DFT results

r2SCAN run on zinc-blende Ge0.5Si0.5 (F-43m, #216), H_i, modeled as ordered, charge state q = -1 finished: smallest eigenvalue of the on-site force-constant matrix of H = 2.4 eV/Å², intermediate principal on-site spring constant k_mid of hydrogen = 2.4 eV/Å², on-site IFC of H (stiffest axis) = 7.4 eV/Å²